According to harmonic transition-state theory on RPBE//rev-vdW-DF2, CH₃CH₂OH* → CH₃CH₂O* + H* on Ru(0001) already carrying 2.0 × 10¹⁴ CH₂CHCHCH₂/cm² (surface cell area 1.02 nm²) has a base-10 logarithm of the per-site reverse rate constant in s⁻¹ at 300 °C and unit coverages of 3.9.
At the G0W0@ωB97X-D3(BJ)//ωB97X-D3(BJ) level, gaseous AsCl2(SMe) (name: dichloro(methanethiolato)arsine) shows an EB of occupied level 7 (numbered from the HOMO, degenerate levels grouped) of 15.5 eV and an EB of occupied level 8 (numbered from the HOMO, degenerate levels grouped) of 18.7 eV.
According to r²SCAN, the metal atom (of those within 4 Å) whose 1s level changes most at interstitial H (charge +1) in amorphous indium-gallium oxide (2:1 In:Ga) (remark: such values missed their lab check, which had only other elements; a learned potential made the glass; some sites include a lasting rearrangement of the glass) has a site-averaged magnitude of C_Q for ¹¹⁵In (19 sites with In in that position) of 215 MHz, a smallest absolute ¹¹⁵In quadrupole coupling constant C_Q among 19 sites where the atom is In of 52 MHz, a max. absolute ¹¹⁵In QCC (C_Q, 19 In sites) of 362 MHz, a 1σ scatter of absolute ¹¹⁵In C_Q values over 19 sites occupied by In of 86 MHz, a mean abs(C_Q) of ¹¹⁵In bonded to 5 O (5 sites) of 267 MHz and a mean abs(C_Q) of ¹¹⁵In bonded to 6 O (14 sites) of 197 MHz.
According to RPBE on r²SCAN+rVV10 geometries, a ferroelectric o-phase (Pca21) Hf₀.₅Zr₀.₅O₂ (001) layer between two grounded Ti-terminated TiN (111) contacts (8-cation-plane film, ordered alloy, TiN (rock salt) strained in-plane to the film, abrupt interfaces, single domain, P referenced to cubic fluorite, Ta replacing the metal in the electrode's interfacial plane at the top interface, P pointing toward the top interface) (remark: not checked against measurements; the reference film became distorted at an interface) has a shift of the top interface's electron barrier from the unmodified interface's of 0.85 eV.
At the r²SCAN level, an O atom (bonded to 2 In and 2 Zn; to 2 In and 1 Zn without the defect; 3.38 Å from the defect) at an O vacancy (charge +2; the missing O was bonded to 2 In and 2 Zn; nearest metals In at 2.4 Å, In at 2.4 Å, Zn at 2.5 Å, Zn at 2.5 Å and Zn at 2.8 Å) in amorphous indium-zinc oxide (1:2 In:Zn) (remark: not checked against measurements; a learned potential made the glass; includes a lasting rearrangement of the glass; without the cell's charged background, about 0.2 eV higher per unit of positive charge; with the core hole its sign may differ) shows an initial-state O 1s core-level binding energy shift relative to the O average in the defect-free film of 0.19 eV and an O 1s binding energy shift without final-state effects, relative to the same atom in the absence of the defect of 0.42 eV.
At the DD-RSH-CAM level, Pb substituting for Ga in tetragonal ordered Ga₀.₅Al₀.₅Sb in P-4m2, tetragonal (ordered phase of the alloy) (remark: not converged with the cell's size; a charge may not be stable; this method missed its lab check on levels) shows a zero-phonon line (ZPL) for hole capture at q = 0 of 0.92 eV, a reorganisation energy λ for hole capture by a centre of charge 0 of 0.11 eV, an average vibrational quantum for hole capture by a center of charge 0 of 22 meV, a Huang–Rhys factor S (lower bound, hole capture, q = 0) of 5.2, a crossing-point barrier for nonradiative multiphonon hole capture by the center in charge state 0 of 1.43 eV and an emission peak energy for radiative hole capture in charge state 0 of 0.81 eV.
At the r²SCAN level, vacancy-assisted Sn migration in cubic TiN (titanium(III) nitride) in Fm-3m, cubic (substituting for N, as a complex with a vacant N site) shows a Bader charge of Sn in the lowest-energy configuration of -0.91 e, a magnetic moment of Sn in the lowest-energy state of 0 μB, a relaxation volume Ω_rel of the lowest-energy state of 21.3 Å^3, a shortest Sn-Ti distance in the lowest-energy state of 2.36 Å and a shortest Sn-N distance in the lowest-energy state of 2.94 Å.
According to HSE, an interstitial Au atom in α-gallium mononitride (charge +2, spin 1/2, about Cs symmetry, nucleus: N with 2 Ga at 1.89 Å and 1 Au at 1.90 Å, with the most spin) has an integrated p spin density inside the atomic PAW sphere of 0.491 electrons.
According to TASK on r²SCAN+rVV10 geometries, a ferroelectric Pca2_1 Hf₀.₅Zr₀.₅O₂(001) film sandwiched between W(110) electrodes under short-circuit conditions (8 cation planes thick, ordered alloy, bcc W strained to fit the film, abrupt single-domain model, polarization counted from cubic fluorite, with Sc in place of all the outermost cations and 1/2 O removed for each outermost cation at its top interface) (remark: not checked against measurements) has a ΦBn(P↑) − ΦBn(P↓), averaged over both interfaces of -1.22 eV.
According to ωB97M-V//ωB97X-D3(BJ), gaseous WCl4(OiPr)2 (name: tetrachlorodiisopropoxotungsten) has a W 5d component of the MO hosting the attached electron after geometry relaxation of the anion of 66 %, a Cl 3p component of the MO hosting the attached electron after geometry relaxation of the anion of 30 % and a root-mean-square (RMS) radius of the orbital occupied by the extra electron in the geometry-optimized anion of 1.8 Å.
According to HSE06 ΔSCF on r²SCAN+rVV10 geometries, a C atom (in C4H10N; bonded to 3 H and C; one of 2 alike) of the adsorbed product of the step SiH2(NEt2)2 → SiH2(NEt2)* + NEt2* on bare wurtzite ZnO(10-10) (coverage 0.75 per nm²) (remark: not checked against measurements; the product may have lower forms) has a shift in C 1s core-electron binding energy from that of C bonded to 3 H and C in gas-phase SiH2(NEt2)2 of -0.40 eV.
According to GGA-PBEsol, the band of the O-H stretch of OH bonded to Hf and Si (one mode per cell) at the reacting site after the step O-Hf(NEtMe)(OH)2* + H2O → O-Hf(OH)3* + HNEtMe (earlier: Hf(NEtMe)4 binds at O-H and loses NEtMe as HNEtMe, then H2O replaces the grafted group's NEtMe with OH, releasing HNEtMe (twice)) on α-cristobalite SiO2(101) with 4.9 single silanols per nm² (1.6 nm² cell) (remark: the product may have lower forms) has a d_avg of the bonds involved in the stretching mode of 0.982 Å.
According to RPBE on r²SCAN geometries, Pd substituting for Si in cubic Mo₃Si (trimolybdenum silicide) in Pm-3n, cubic (chemical-potential range limited by precipitation of the pure elements or by vacancies forming spontaneously, without other compounds as competing phases) (remark: not checked against measurements) has a Pd impurity formation energy in the Mo-rich limit, referenced to bulk Pd of 0.19 eV and a Pd impurity formation energy in the Si-rich limit, referenced to bulk Pd of 1.42 eV.
According to r²SCAN+rVV10, a ferroelectric o-phase (Pca21) Hf₀.₅Zr₀.₅O₂ (001) layer between two grounded O-terminated RuO₂ (100) contacts (8 cation planes thick, ordered alloy, rutile RuO2 strained to fit the film, abrupt single-domain model, polarization counted from cubic fluorite, with 1/2 O removed and 1/2 F added for each outermost cation at its top interface) (remark: not checked against measurements; an electrode reconstructed; sensitive to spin; such voltages were far off in lab checks, mostly with the wrong sign) has a (φn^top − φn^bottom)/e at zero displacement field of -0.18 V.
At the HSE level, a Si atom (bonded to 1 O at 1.55 Å and 3 Si at 2.36 to 2.41 Å; 1.5 Å from the defect's centre; 0.7 Å into the Si from the interface) at an O dangling bond (backed by one Si) (charge -1; 0.8 Å into the amorphous SiO2 from the interface) in a stack of SiO₂ film on the Si(111) substrate in model 2 (remark: one small model of the interface) shows a q_Si (IAO, ground state) of 0.73 e.
According to ωB97X-D3(BJ), the reactant adduct in the vapor-phase ligand-exchange step IrHF₅ + SiH₄ → IrH₂F₄ + SiH₃F (spin quartet) has an Ir-F internuclear distance for the bond broken in going from reactants to products of 1.84 Å, a Mayer bond index of the Ir-F bond that the reaction cleaves of 0.93, a Si-H internuclear distance for the bond broken in going from reactants to products of 1.49 Å, a Mayer bond index of the Si-H bond that the reaction cleaves of 0.94, an iridium–hydrogen distance for the bond that the reaction forms of 3.65 Å and a MBO(Ir–H) for the bond formed during the reaction of 0.00.
According to transition-state theory on r²SCAN+rVV10, the reaction N-Si(SiCl3)Cl2* + N2H4 → N-Si(SiCl3)Cl(NHNH2)* + HCl (co-reactant's ligand exchange; following N-H* + Si2Cl6 → N-Si(SiCl3)Cl2* + HCl; the grafted Si is bonded to one NH of the surface; SiCl3 = trichlorosilyl) on β-Si3N4(0001) with 6.0 NH2 and 6.0 NH per nm² (1.50 nm² cell) (remark: this method missed its lab check on barriers; a higher saddle may lie on the way; the products lie above the transition state) has a base-10 logarithm of the rate constant (s⁻¹) at 300 °C, with the adsorbed state as the initial state of 6.3 and a base-10 logarithm of the rate constant (s⁻¹) at 400 °C, with the adsorbed state as the initial state of 7.5.
According to r²SCAN ΔSCF on r²SCAN+rVV10 geometries, an O atom (bonded to C, and to Hf of the surface; accepting an H bond from O) of intact adsorbed acetylacetone (enol) on a-HfO₂ (6.7 F/nm²) (surface concentration Γ = 0.84 nm⁻²) (remark: its lab check passed, but had no case like this; one small patch, and a learned potential made the glass; the surface is metastable, as it has a lower form) has a BE(O 1s) relative to E_vac of the surface prior to adsorption (single-line experimental calibration) of 538.40 eV, an O 1s relative binding energy (substrate line set to zero) of 2.77 eV, an O 1s initial-state shift vs. the substrate line of 1.98 eV and an O 1s final-state shift vs. the substrate line of 0.79 eV.
According to r²SCAN, nickel substituted for aluminum at the coincidence-site-lattice (CSL) interface of Al₃Sc(111) and Ti(0001) (on the Al site 1.2 Å from the interface, 1 solute atom per 0.87 nm², 1:4 surface cell match, 0° rotation, Ti strained by -1.6% and -1.6%) (remark: not checked against measurements; an idealized interface, with no sites tried inside the Ti) has an energy change on moving the solute from a substitutional site in bulk Al₃Sc to the segregation site of 0.54 eV.
At the PBEsol on r²SCAN geometries level, vacancy-assisted Li migration in hexagonal NbB₂ (niobium diboride) in P6/mmm, hexagonal (substituting for Nb, as a complex with a vacant Nb site) (remark: the same calculation in r2SCAN missed its lab check) shows an extrinsic diffusion activation energy (fixed vacancy concentration) of 6.15 eV.
At the r²SCAN level, cubic RuSi (ruthenium monosilicide) in Pm-3m, cubic (one-dimensional strain normal to (110), laterally clamped) (remark: past the first instability in r2SCAN) shows a deformation energy ΔE at 27% strain in tension of 585.4 meV/atom.
According to r²SCAN ΔSCF on r²SCAN+rVV10 geometries, a Ta atom (bonded to 5 N, and to As of the surface) of intact adsorbed Ta(NMe2)5 on clean (110)-oriented GaAs surface (surface concentration Γ = 0.74 nm⁻²) (remark: its lab check passed, but had no case like this; its calibration, in a metal, may not carry over; less sure for a transition metal in a compound) has a BE(Ta 4f7/2) relative to E_vac of the surface prior to adsorption (single-line experimental calibration) of 29.68 eV.
At the CCSD(T)//ωB97X-D3(BJ) level, the ligand redistribution MoHCl₄(g) + BH₃(g) → MoH₂Cl₃(g) + BH₂Cl(g) (remark: not checked against measurements) shows a reaction enthalpy ΔHr (298 K) of -54.1 kJ mol⁻¹.
According to ωB97M-V/SMD//B3LYP-D4, Hf–O bond cleavage in Hf(OH)₃-OHf(OH)₃ (a cluster model of HfO₂) by HF in aqueous solution (4 additional explicit waters, etchant concentration 1 mol L⁻¹, via initial coordination of the entering ligand to the metal, not the lowest route located) (remark: this method missed its lab check; the metal has fewer neighbors than in many solids, so may react far more easily than its film; the metal may hold too few waters; ωB97M-V's barriers on metals are below measured ones; forms with a further bridge, which can be much lower, were left out) has a largest free energy barrier at 25 °C measured from the reactants or any preceding minimum of 56.1 kJ mol⁻¹.
According to RPBE//rev-vdW-DF2, the reaction C2H5* → C2H4* + H* on Si-terminated Mo5Si3(110) has a forward activation barrier from the adsorbed reactant of 1.39 eV.
At the r²SCAN level, O vacancy in the vicinity of the a-SiO₂/a-ZrO₂ interface (site in the amorphous SiO₂ film, 0.3 Å off interface 2, bonds to 1 silicon and 2 zirconium) (remark: one site in one model; a metastable level in HSE06; the same calculation in HSE06 missed its lab check) shows an ε(+1/0) − E_VBM, a-ZrO₂ of 2.41 eV.
At the HSE level, a near-interface Ga vacancy, Al₂O₃ on As-terminated (001) In₀.₅Ga₀.₅As (8.3 Å into the In₀.₅Ga₀.₅As from interface 1, the upper As-terminated (001) face of In₀.₅Ga₀.₅As against Al₂O₃, site bonded to 4 As) (remark: one site in one model; a metastable level; not converged with the cell's size; this method missed its lab check) shows a (-2/-3) charge transition level above the VBM of In₀.₅Ga₀.₅As of 0.51 eV, an Ec − E(-2/-3), In₀.₅Ga₀.₅As of 0.01 eV, an ε(-2/-3) − E_VBM, a-Al₂O₃ of 4.57 eV and a conduction band minimum of amorphous Al₂O₃ minus the (-2/-3) charge transition level of 0.87 eV.
According to r²SCAN, an O atom (bonded to 2 In and 1 Zn; to 3 In and 1 Zn without the defect; 3.02 Å from the defect) at an O vacancy (charge 0; the missing O was bonded to 1 In and 3 Zn; nearest metals Zn at 1.6 Å, Zn at 2.1 Å, Zn at 2.3 Å, In at 2.6 Å and Zn at 3.3 Å) in amorphous indium-zinc oxide (1:5 In:Zn) (remark: such values missed their lab check; a learned potential made the glass) has a ¹⁷O NMR quadrupolar coupling parameter C_Q of 3.88 MHz and a quadrupole asymmetry parameter η of 0.24.
According to r²SCAN, an In atom (bonded to 6 O at 2.13 to 2.42 Å) in a-InGaZnO (In:Ga:Zn = 2:3:1) (melt-quench model no. 5, without defects) (remark: such values missed their lab check, which had only other elements; a learned potential made the glass) has a ¹¹⁵In NQCC (C_Q) of -102 MHz and a quadrupole asymmetry parameter η of 0.21.
According to r²SCAN, cubic GaSb (gallium(III) antimonide) in F-43m, cubic ([111] tensile test at a constant confining pressure of 4 GPa, other stresses relaxed, stress and strain measured from the hydrostatically compressed state) has a minimum acoustic wave modulus ρv_min² (17.5% strain in tension) of 8.3 GPa.
According to harmonic transition-state theory on r²SCAN+rVV10//rev-vdW-DF2, the reaction Cu(P(CH3)3)(acac)* → Cu(P(CH3)3)* + acac* on Al-terminated θ-CuAl2(001) precovered with 21.9 Cu per nm² (1.83 nm² cell, acac: acetylacetonate) (remark: the same calculation in rev-vdW-DF2 missed its lab check on clean surfaces' barriers; the surface itself rearranges; a bond is so stretched that an adsorbate may be little more than its pieces; the layer rearranges into a lower form than its reference; an adsorbed state may be short-lived; it may split as it lands; the saddle has no imaginary mode on a rigid slab; counts from the reactant's rearranged layer; the layer is metastable; may be too fast, as any rise to the separated fragments isn't counted) has a log10 kf(200 °C) in s⁻¹ of 8.8, a log10 kf(300 °C) in s⁻¹ of 9.4 and a log10 kf(400 °C) in s⁻¹ of 9.9.
At the LAK with a full core hole on r²SCAN geometries level, an O atom (of a hydroxyl; neighbours Zn at 1.96 Å (which has 4 O), In at 2.18 Å (6 O); H at 0.979 Å; 0.98 Å from the defect) at interstitial H (charge +1; as a hydroxyl; nearest metals Zn at 2.4 Å, Zn at 2.5 Å, In at 2.6 Å, Zn at 2.6 Å and Zn at 3.0 Å) in amorphous indium-zinc oxide (2:1 In:Zn) (remark: such values missed their lab check; a learned potential made the glass) shows an O K-edge absorption onset shift relative to the same atom without the defect of 1.81 eV and an O K-edge XAS centroid shift vs. the same atom in the defect-free structure of 1.33 eV.